First-principles data

1. H8MnSr (space group P42/nmc): PBE site magnetic moment (max.) 0.79 μ_B, saturation magnetic polarisation J_s 0.00 T, energy of the lowest non-ferromagnetic order relative to the ferromagnetic state -4 meV per magnetic atom
2. IrOs3Y2 (space group P63/mmc): PBE magnetic moment per atom 0.00 μB/atom
3. F3ORbV (space group P4mm): r2SCAN+rVV10 magnetic moment per atom 0.00 μB/atom
4. MoN2W (space group P63/mmc), NM calculation: r2SCAN ΔE_f -0.45 eV atom⁻¹
5. NbSn5Th3 (space group P63/mcm): r2SCAN ΔE_f -0.56 eV atom⁻¹
6. EuHO4P (space group P21/m): r2SCAN+rVV10 (remark: the magnetic order is undecided) site magnetic moment (max.) 6.80 μ_B, saturation magnetic polarisation J_s 0.98 T, energy of the lowest non-ferromagnetic order relative to the ferromagnetic state 0.0 meV per magnetic atom
7. Mn6Fe6Si5 (space group I4/mmm): PBE ρ_calc 6.55 g/cm³, formation energy with respect to competing phases 357 meV per atom, cohesion energy 4.47 eV atom⁻¹, density of states at the Fermi level 0.66 per eV per atom
8. AsBeCu (space group F-43m): r2SCAN+rVV10 mean atomic volume 14.1 Å³/atom
9. Cu2S (space group P4212), NM calculation: r2SCAN+rVV10 ρ_calc 5.42 g/cm³, cohesion energy 3.95 eV atom⁻¹, density of states at the Fermi level 0.03 per eV per atom; vs experiment: Cu2S (phase not stated): density 5.6 g/cm³ (293 to 298 K), cohesive energy 3.55 eV per atom (heats of formation)
10. BaZrWN4 (space group I-4): r2SCAN magnetic moment per atom 0.00 μB/atom
11. Nb3Ru4Ti (space group Im-3m): PBE mean atomic volume 15.7 Å³/atom
12. F18Sr3Ti4 (space group P-1): r2SCAN ΔE_f -3.80 eV atom⁻¹
13. Fe2MnS5Tl2 (space group Imm2), transition: Néel: r2SCAN fit to orders Curie–Weiss temperature Θ_CW from exchange parameters fitted to magnetic orderings -1769 K
14. chalcopyrite CuInSe2 (space group I-42d): r2SCAN+rVV10 ΔE_f -0.54 eV atom⁻¹; vs experiment: formation enthalpy -200 kJ/mol
15. InLuNi4Si (space group F-43m): r2SCAN mean atomic volume 17.1 Å³/atom
16. EuNi4B4 (space group P42/n): PBE site magnetic moment (max.) 6.50 μ_B, saturation magnetic polarisation J_s 0.00 T, absolute spin polarisation at the Fermi level 0.0 %, energy of the lowest non-ferromagnetic order relative to the ferromagnetic state -2 meV per magnetic atom